Calculated properties

formula  space group  theory  remark  result
ScTa₂Al₄  I4/mmm, No. 139  SevenNet-0 (machine-learned potential)  -  Voigt–Reuss–Hill shear modulus 25.72 GPa; VRH-averaged elastic modulus E 71.98 GPa; c11 162.6 GPa; c12 118.9 GPa; c13 95.40 GPa; c33 138.2 GPa
ordered La₃As₀.₅P₁.₅  Cm, No. 8  DFT (r2SCAN)  -  calculated bandgap energy 0.00 eV
calcium monoaluminate (CaAl₂O₄)  Cmcm, No. 63  DFT (r2SCAN)  without LO-TO splitting  maximum zone-center phonon frequency (no LO-TO splitting) 781 cm-1
Mn₃HgTe₄  P1, No. 1  DFT-PBEsol  doubtful  orientationally averaged effective hole mass (harmonic average) 0.986 m_0
CdHg3SeS2Te  Cm  hybrid DFT (HSE06)  -  effective mass of electrons 0.04 m_0
Fe5Ge  Cmmm  hybrid DFT (HSE06)  -  calculated bandgap energy 0.00 eV
MnFe₂Ge₃  Cmmm, No. 65  DFT-PBEsol  without LO-TO splitting  maximum zone-center phonon frequency (no LO-TO splitting) 336 cm-1
zircon-type ScVO4  I41/amd  DFT-PBEsol  -  Voigt–Reuss–Hill shear modulus 47.08 GPa; VRH-averaged elastic modulus E 128.7 GPa; c11 271.1 GPa; c12 85.77 GPa; c13 109.2 GPa; c33 308.3 GPa
MgGeTe2  R-3m  GLLB-SC  -  orientationally averaged effective hole mass (harmonic average) 0.910 m_0
ordered W₀.₅Mo₀.₅PtAl₂  Pmmm, No. 47  vdW-DF2  -  ΔHf -0.39 eV per atom
LaAu₂ZnGe₂  P3̄m1, No. 164  DFT (r2SCAN)  -  average volume per atom 20.0 Å³/atom
Hf₂V₃Co  R3̄m, No. 166  DFT-PBEsol  -  c33 254.2 GPa; c44 75.13 GPa; VRH Poisson's ratio 0.341; speed of sound (longitudinal, polycrystalline) 5.005 km/s; transverse wave speed cT in a polycrystalline solid 2.457 km/s; θD from elastic constants 332.5 K